First-principles data

formula	case	theory	remark	result
one excess H2O in molecular or dissociated (2 OH) form in a-InGaZnO (In/Ga/Zn = 3/1/2)	at a site beside a void where it rests at charge 0 as two hydroxyls, with O bonded to In at 2.19 Å, In at 2.21 Å, In at 2.27 Å, and O bonded to Zn at 2.03 Å, In at 2.10 Å, Fermi level at the conduction band minimum, against water vapour	HISS	a learned potential made the glass; not checked against measurements, and a related check on crystals missed; without dispersion; one site in one model; includes a lasting rearrangement of the glass	formation energy (charge 0) -1.55 eV
the gas-phase ion-pair formation e⁻ + TaCl4Br → TaCl4⁺ + Br⁻ + e⁻	-	B2GP-PLYP-D3(BJ)//ωB97X-D3(BJ)	not checked against measurements	thermochemical threshold energy at 0 K 6.90 eV